When a Ga atom (neighbours O at 1.81, 1.82, 1.89 and 1.93 Å; nearest metal Ga at 2.98 Å; 4.7 Å from the defect) at an O vacancy (charge +1; the missing O was bonded to 2 Ga and 1 Zn; nearest metals Ga at 1.8 Å, Ga at 1.9 Å, Zn at 2.7 Å, Ga at 3.5 Å and Zn at 3.6 Å) in amorphous In-Ga-Zn oxide (In:Ga:Zn = 1:3:2) is calculated with HSE06 on r2SCAN geometries (remark: not checked against measurements; a learned potential made the glass; this method's Ga and In couplings were 30 to 70% too small in two measured radicals; the isotropic part lacks core polarization; this form is never the stable one in HSE06), the isotropic ⁶⁹Ga hyperfine coupling is 25.2 MHz, the principal ⁶⁹Ga hyperfine value (smallest in size) is 23.2 MHz, the principal ⁶⁹Ga hyperfine value (middle in size) is 23.7 MHz and the principal ⁶⁹Ga hyperfine value (largest in size) is 28.8 MHz.
When a Ga atom (neighbours O at 1.82, 1.85, 1.86 and 1.92 Å; nearest metal Zn at 2.86 Å; 4.12 Å from the defect) at an O vacancy (charge +1; the missing O was bonded to 2 In and 1 Ga; nearest metals In at 1.7 Å, Ga at 1.9 Å, In at 2.3 Å, Ga at 3.7 Å and Ga at 3.7 Å) in InGaZnO4 in the amorphous phase is calculated with HSE06 on r2SCAN geometries (remark: not checked against measurements; a learned potential made the glass; this method's Ga and In couplings were 30 to 70% too small in two measured radicals; the isotropic part lacks core polarization; this form is never the stable one in HSE06), the isotropic ⁶⁹Ga hyperfine coupling is 59.3 MHz, the principal ⁶⁹Ga hyperfine value (smallest in size) is 56.4 MHz, the principal ⁶⁹Ga hyperfine value (middle in size) is 56.7 MHz and the principal ⁶⁹Ga hyperfine value (largest in size) is 64.9 MHz.
We ran r2SCAN meta-GGA on a Ga atom (neighbours O at 1.83, 1.85, 1.86 and 1.92 Å; nearest metal Zn at 2.93 Å; 6.03 Å from the defect) at an O vacancy holding one H (charge 0; as H on metal; the missing O was bonded to 3 Ga; nearest metals Ga at 1.8 Å, Ga at 1.9 Å, Ga at 2.3 Å, Zn at 3.1 Å and Zn at 3.2 Å) in amorphous Ga-Zn oxide (Ga:Zn = 1:1) (remark: not checked against measurements; a learned potential made the glass; this method's Ga and In couplings were 30 to 70% too small in two measured radicals; the isotropic part lacks core polarization; this form is never the stable one in HSE06) and found that its isotropic ⁶⁹Ga hyperfine coupling is -17.5 MHz, its principal ⁶⁹Ga hyperfine value (smallest in size) is -16.9 MHz, its principal ⁶⁹Ga hyperfine value (middle in size) is -17.5 MHz and its principal ⁶⁹Ga hyperfine value (largest in size) is -18.1 MHz.
We ran HSE06 on r2SCAN geometries on a Ga atom (neighbours O at 1.85, 1.93, 1.97 and 1.99 Å; H at 1.95 Å; nearest metal Zn at 2.90 Å; 1.95 Å from the defect) at interstitial H (charge 0; as H on metal; nearest metals Zn at 1.7 Å, Ga at 1.9 Å, Ga at 2.7 Å, Zn at 2.9 Å and Ga at 2.9 Å) in a-GaZnO (Ga:Zn = 1:2) (remark: a learned potential made the glass; the structure isn't a minimum in HSE06; this method's Ga and In couplings were 30 to 70% too small in two measured radicals; the isotropic part lacks core polarization; this form is never the stable one in HSE06) and found that its isotropic ⁶⁹Ga hyperfine coupling is -144 MHz, its principal ⁶⁹Ga hyperfine value (smallest in size) is -131 MHz, its principal ⁶⁹Ga hyperfine value (middle in size) is -148 MHz and its principal ⁶⁹Ga hyperfine value (largest in size) is -152 MHz.
We ran HSE06 on r2SCAN geometries on a Ga atom (neighbours O at 1.82, 1.84, 1.85 and 1.85 Å; nearest metal Ga at 3.09 Å; 3.67 Å from the defect) at an O vacancy holding one H (charge 0; as H on metal; the missing O was bonded to 3 Ga; nearest metals Ga at 1.6 Å, Ga at 1.8 Å, Ga at 2.3 Å, Ga at 3.4 Å and Ga at 3.5 Å) in a-GaZnO (Ga:Zn = 5:1) (remark: not checked against measurements; a learned potential made the glass; this method's Ga and In couplings were 30 to 70% too small in two measured radicals; the isotropic part lacks core polarization; this form is never the stable one in HSE06) and found that its isotropic ⁶⁹Ga hyperfine coupling is 49.4 MHz, its principal ⁶⁹Ga hyperfine value (smallest in size) is 46.9 MHz, its principal ⁶⁹Ga hyperfine value (middle in size) is 47.1 MHz and its principal ⁶⁹Ga hyperfine value (largest in size) is 54.2 MHz.
We ran r2SCAN meta-GGA on a Ga atom (neighbours O at 1.85, 1.85, 1.89 and 1.91 Å; nearest metal Ga at 2.99 Å; 4.38 Å from the defect) at an O vacancy (charge +1; the missing O was bonded to 3 Ga; nearest metals Ga at 1.8 Å, Ga at 1.9 Å, Ga at 2.6 Å, Ga at 3.1 Å and Ga at 3.5 Å) in Ga2O3 in the amorphous phase (remark: not checked against measurements; a learned potential made the glass; this method's Ga and In couplings were 30 to 70% too small in two measured radicals; the isotropic part lacks core polarization; this form is never the stable one in HSE06) and found that its isotropic ⁶⁹Ga hyperfine coupling is 84.2 MHz, its principal ⁶⁹Ga hyperfine value (smallest in size) is 80.4 MHz, its principal ⁶⁹Ga hyperfine value (middle in size) is 80.9 MHz and its principal ⁶⁹Ga hyperfine value (largest in size) is 91.2 MHz.
When a Ga atom (neighbours O at 1.86, 1.86, 1.89 and 1.99 Å; nearest metal Ga at 3.05 Å; 3.23 Å from the defect) at an O vacancy (charge +1; the missing O was bonded to 3 Ga; nearest metals Ga at 1.6 Å, Ga at 1.9 Å, Ga at 2.1 Å, Zn at 3.2 Å and Ga at 3.2 Å) in amorphous Ga-Zn oxide (Ga:Zn = 2:1) is calculated with r2SCAN meta-GGA (remark: not checked against measurements; a learned potential made the glass; this method's Ga and In couplings were 30 to 70% too small in two measured radicals; the isotropic part lacks core polarization; this form is never the stable one in HSE06), the isotropic ⁶⁹Ga hyperfine coupling is 67.8 MHz, the principal ⁶⁹Ga hyperfine value (smallest in size) is 64.7 MHz, the principal ⁶⁹Ga hyperfine value (middle in size) is 65.3 MHz and the principal ⁶⁹Ga hyperfine value (largest in size) is 73.4 MHz.
We ran LAK on r2SCAN geometries on a Ga atom (neighbours O at 1.85, 1.86 and 1.87 Å; nearest metal In at 3.02 Å; 1.77 Å from the defect) with the most spin in its sphere at an O vacancy holding one H (charge 0; as H on metal; the missing O was bonded to 3 Ga; nearest metals Ga at 1.8 Å, In at 2.0 Å, Ga at 2.7 Å, Ga at 3.3 Å and Ga at 3.4 Å) in a-InGaO (In:Ga = 1:1) (remark: not checked against measurements; a learned potential made the glass; the isotropic part lacks core polarization; this form is never the stable one in HSE06) and found that its isotropic ⁶⁹Ga hyperfine coupling is 1527 MHz, its principal ⁶⁹Ga hyperfine value (smallest in size) is 1455 MHz, its principal ⁶⁹Ga hyperfine value (middle in size) is 1457 MHz and its principal ⁶⁹Ga hyperfine value (largest in size) is 1669 MHz.
We ran LAK on r2SCAN geometries on a Ga atom (neighbours O at 1.87, 1.89 and 1.91 Å; nearest metal Zn at 3.18 Å; 1.8 Å from the defect) with the most spin in its sphere at an O vacancy (charge +1; the missing O was bonded to 1 In, 1 Ga and 1 Zn; nearest metals Ga at 1.8 Å, Zn at 2.1 Å, In at 2.4 Å, Zn at 3.3 Å and Zn at 3.8 Å) in a-InGaZnO (In:Ga:Zn = 5:1:6) (remark: not checked against measurements; a learned potential made the glass; it may ionize in a larger cell; the isotropic part lacks core polarization; this form is never the stable one in HSE06) and found that its isotropic ⁶⁹Ga hyperfine coupling is 2428 MHz, its principal ⁶⁹Ga hyperfine value (smallest in size) is 2360 MHz, its principal ⁶⁹Ga hyperfine value (middle in size) is 2362 MHz and its principal ⁶⁹Ga hyperfine value (largest in size) is 2563 MHz.
We ran HSE06 on r2SCAN geometries on a Ga atom (neighbours O at 1.86, 1.87 and 1.94 Å; H at 2.19 Å; nearest metal Zn at 2.72 Å; 1.88 Å from the defect) with the most spin in its sphere at an O vacancy holding one H (charge 0; as H on metal; the missing O was bonded to 2 In and 1 Ga; nearest metals Zn at 1.7 Å, Ga at 1.9 Å, In at 2.4 Å, In at 2.5 Å and In at 3.8 Å) in a-InGaZnO (In:Ga:Zn = 1:2:1) (remark: not checked against measurements; a learned potential made the glass; it may ionize in a larger cell; this method's Ga and In couplings were 30 to 70% too small in two measured radicals; the isotropic part lacks core polarization; this form is never the stable one in HSE06) and found that its isotropic ⁶⁹Ga hyperfine coupling is 2580 MHz, its principal ⁶⁹Ga hyperfine value (smallest in size) is 2522 MHz, its principal ⁶⁹Ga hyperfine value (middle in size) is 2522 MHz and its principal ⁶⁹Ga hyperfine value (largest in size) is 2695 MHz.
We ran r2SCAN meta-GGA on a Ga atom (neighbours O at 1.80, 1.85 and 1.85 Å; nearest metal In at 3.02 Å; 1.98 Å from the defect) at an O vacancy (charge +1; the missing O was bonded to 3 In and 1 Ga; nearest metals In at 1.9 Å, Ga at 2.0 Å, In at 2.7 Å, In at 2.7 Å and In at 3.6 Å) in amorphous In-Ga-Zn oxide (In:Ga:Zn = 3:1:1) (remark: not checked against measurements; a learned potential made the glass; this method's Ga and In couplings were 30 to 70% too small in two measured radicals; the isotropic part lacks core polarization; this form is never the stable one in HSE06) and found that its isotropic ⁶⁹Ga hyperfine coupling is 445 MHz, its principal ⁶⁹Ga hyperfine value (smallest in size) is 408 MHz, its principal ⁶⁹Ga hyperfine value (middle in size) is 413 MHz and its principal ⁶⁹Ga hyperfine value (largest in size) is 514 MHz.
We ran r2SCAN meta-GGA on a Ga atom (neighbours O at 1.78, 1.86 and 1.88 Å; nearest metal Zn at 2.68 Å; 1.92 Å from the defect) with the most spin in its sphere at an O vacancy (charge +1; the missing O was bonded to 1 In, 1 Ga and 2 Zn; nearest metals Ga at 1.9 Å, Zn at 2.0 Å, Zn at 2.4 Å, In at 2.6 Å and In at 3.4 Å) in a-InGaZnO (In:Ga:Zn = 3:1:2) (remark: not checked against measurements; a learned potential made the glass; this method's Ga and In couplings were 30 to 70% too small in two measured radicals; the isotropic part lacks core polarization; this form is never the stable one in HSE06) and found that its isotropic ⁶⁹Ga hyperfine coupling is 873 MHz, its principal ⁶⁹Ga hyperfine value (smallest in size) is 815 MHz, its principal ⁶⁹Ga hyperfine value (middle in size) is 825 MHz and its principal ⁶⁹Ga hyperfine value (largest in size) is 978 MHz.
We ran HSE06 on r2SCAN geometries on a Ga atom (neighbours O at 1.83, 1.83 and 1.85 Å; nearest metal Zn at 2.88 Å; 1.82 Å from the defect) with the most spin in its sphere at an O vacancy (charge +1; the missing O was bonded to 1 In and 2 Ga; nearest metals Ga at 1.8 Å, Ga at 1.8 Å, In at 2.3 Å, Zn at 3.1 Å and Ga at 3.4 Å) in a-InGaZnO (In:Ga:Zn = 1:1:2) (remark: not checked against measurements; a learned potential made the glass; this method's Ga and In couplings were 30 to 70% too small in two measured radicals; the isotropic part lacks core polarization; this form is never the stable one in HSE06) and found that its isotropic ⁶⁹Ga hyperfine coupling is 858 MHz, its principal ⁶⁹Ga hyperfine value (smallest in size) is 807 MHz, its principal ⁶⁹Ga hyperfine value (middle in size) is 810 MHz and its principal ⁶⁹Ga hyperfine value (largest in size) is 957 MHz.
When a Ga atom (neighbours O at 1.79, 1.84 and 1.91 Å; nearest metal Ga at 2.85 Å; 1.88 Å from the defect) with the most spin in its sphere at an O vacancy (charge +1; the missing O was bonded to 2 Ga; nearest metals Ga at 1.7 Å, Ga at 1.9 Å, Ga at 2.6 Å, In at 3.3 Å and In at 3.6 Å) in a-InGaO (In:Ga = 1:2) is calculated with LAK on r2SCAN geometries (remark: not checked against measurements; a learned potential made the glass; the isotropic part lacks core polarization; this form is never the stable one in HSE06), the isotropic ⁶⁹Ga hyperfine coupling is 1153 MHz, the principal ⁶⁹Ga hyperfine value (smallest in size) is 1086 MHz, the principal ⁶⁹Ga hyperfine value (middle in size) is 1089 MHz and the principal ⁶⁹Ga hyperfine value (largest in size) is 1285 MHz.
When a Ga atom (neighbours O at 1.83, 1.83 and 1.94 Å; nearest metal Ga at 2.75 Å; 1.85 Å from the defect) with the most spin in its sphere at an O vacancy (charge +1; the missing O was bonded to 2 Ga and 1 Zn; nearest metals Ga at 1.8 Å, Ga at 1.8 Å, Zn at 2.7 Å, Ga at 3.5 Å and Zn at 3.5 Å) in a-InGaZnO (In:Ga:Zn = 2:3:1) is calculated with HSE06 on r2SCAN geometries (remark: not checked against measurements; a learned potential made the glass; this method's Ga and In couplings were 30 to 70% too small in two measured radicals; the isotropic part lacks core polarization; this form is never the stable one in HSE06), the isotropic ⁶⁹Ga hyperfine coupling is 818 MHz, the principal ⁶⁹Ga hyperfine value (smallest in size) is 751 MHz, the principal ⁶⁹Ga hyperfine value (middle in size) is 758 MHz and the principal ⁶⁹Ga hyperfine value (largest in size) is 945 MHz.
When a Ga atom (neighbours O at 1.87, 1.88, 1.95 and 1.97 Å; nearest metal Ga at 2.87 Å; 1.78 Å from the defect) at an O vacancy (charge +1; the missing O was bonded to 3 Ga; nearest metals Ga at 1.8 Å, Ga at 1.8 Å, Ga at 2.0 Å, Ga at 3.3 Å and Ga at 3.5 Å) in a-InGaO (In:Ga = 1:5) is calculated with HSE06 on r2SCAN geometries (remark: not checked against measurements; a learned potential made the glass; this method's Ga and In couplings were 30 to 70% too small in two measured radicals; the isotropic part lacks core polarization; this form is never the stable one in HSE06), the isotropic ⁶⁹Ga hyperfine coupling is 169 MHz, the principal ⁶⁹Ga hyperfine value (smallest in size) is 156 MHz, the principal ⁶⁹Ga hyperfine value (middle in size) is 157 MHz and the principal ⁶⁹Ga hyperfine value (largest in size) is 195 MHz.
When a Ga atom (neighbours O at 1.84, 1.85, 1.90 and 2.00 Å; nearest metal In at 3.03 Å; 1.97 Å from the defect) at an O vacancy (charge +1; the missing O was bonded to 1 In and 2 Ga; nearest metals Ga at 2.0 Å, In at 2.1 Å, Ga at 2.6 Å, Ga at 2.9 Å and In at 3.6 Å) in a-InGaO (In:Ga = 2:1) is calculated with r2SCAN meta-GGA (remark: not checked against measurements; a learned potential made the glass; the structure isn't a minimum in HSE06; it may ionize in a larger cell; this method's Ga and In couplings were 30 to 70% too small in two measured radicals; the isotropic part lacks core polarization; this form is never the stable one in HSE06), the isotropic ⁶⁹Ga hyperfine coupling is 531 MHz, the principal ⁶⁹Ga hyperfine value (smallest in size) is 511 MHz, the principal ⁶⁹Ga hyperfine value (middle in size) is 516 MHz and the principal ⁶⁹Ga hyperfine value (largest in size) is 566 MHz.
When a Ga atom (neighbours O at 1.84, 1.90 and 1.92 Å; H at 1.57 Å; nearest metal Zn at 2.81 Å; 1.57 Å from the defect) at an O vacancy holding one H (charge 0; as H on metal; the missing O was bonded to 1 Ga and 2 Zn; nearest metals Ga at 1.6 Å, Zn at 2.1 Å, Zn at 2.9 Å, Zn at 3.1 Å and Zn at 3.5 Å) in amorphous Ga-Zn oxide (Ga:Zn = 1:5) is calculated with r2SCAN meta-GGA (remark: not checked against measurements; a learned potential made the glass; this method's Ga and In couplings were 30 to 70% too small in two measured radicals; the isotropic part lacks core polarization; this form is never the stable one in HSE06), the isotropic ⁶⁹Ga hyperfine coupling is 17.0 MHz, the principal ⁶⁹Ga hyperfine value (smallest in size) is 13.5 MHz, the principal ⁶⁹Ga hyperfine value (middle in size) is 13.8 MHz and the principal ⁶⁹Ga hyperfine value (largest in size) is 23.8 MHz.
When a Ga atom (neighbours O at 1.82, 1.83 and 1.88 Å; nearest metal Ga at 2.98 Å; 2.65 Å from the defect) with the most spin in its sphere at an O vacancy holding one H (charge 0; as H on metal; the missing O was bonded to 3 In and 1 Ga; nearest metals In at 2.1 Å, In at 2.4 Å, Ga at 2.6 Å, In at 3.0 Å and In at 3.0 Å) in a-InGaZnO (In:Ga:Zn = 4:1:1) is calculated with LAK on r2SCAN geometries (remark: not checked against measurements; a learned potential made the glass; the isotropic part lacks core polarization; this form is never the stable one in HSE06), the isotropic ⁶⁹Ga hyperfine coupling is 1890 MHz, the principal ⁶⁹Ga hyperfine value (smallest in size) is 1809 MHz, the principal ⁶⁹Ga hyperfine value (middle in size) is 1811 MHz and the principal ⁶⁹Ga hyperfine value (largest in size) is 2050 MHz.
We ran r2SCAN meta-GGA on a Ga atom (neighbours O at 1.84, 1.86, 1.86 and 1.87 Å; nearest metal Ga at 3.06 Å; 4.41 Å from the defect) at an O vacancy (charge +1; the missing O was bonded to 1 In and 2 Ga; nearest metals In at 1.6 Å, Ga at 2.6 Å, Ga at 3.1 Å, Zn at 3.3 Å and Ga at 3.4 Å) in amorphous In-Ga-Zn oxide (In:Ga:Zn = 1:4:1) (remark: not checked against measurements; a learned potential made the glass; this method's Ga and In couplings were 30 to 70% too small in two measured radicals; the isotropic part lacks core polarization; this form is never the stable one in HSE06) and found that its isotropic ⁶⁹Ga hyperfine coupling is 49.7 MHz, its principal ⁶⁹Ga hyperfine value (smallest in size) is 48.1 MHz, its principal ⁶⁹Ga hyperfine value (middle in size) is 48.4 MHz and its principal ⁶⁹Ga hyperfine value (largest in size) is 52.5 MHz.
When a Ga atom (neighbours O at 1.82, 1.83, 1.88 and 1.92 Å; nearest metal Ga at 3.08 Å; 2.44 Å from the defect) at interstitial H (charge 0; as H on metal; nearest metals In at 2.3 Å, Ga at 2.3 Å, In at 2.4 Å, Ga at 2.4 Å and Ga at 2.9 Å) in a-InGaZnO (In:Ga:Zn = 2:2:1) is calculated with r2SCAN meta-GGA (remark: a learned potential made the glass; this method's Ga and In couplings were 30 to 70% too small in two measured radicals; the isotropic part lacks core polarization; this form is never the stable one in HSE06), the isotropic ⁶⁹Ga hyperfine coupling is -45.2 MHz, the principal ⁶⁹Ga hyperfine value (smallest in size) is -44.2 MHz, the principal ⁶⁹Ga hyperfine value (middle in size) is -45.5 MHz and the principal ⁶⁹Ga hyperfine value (largest in size) is -46.0 MHz.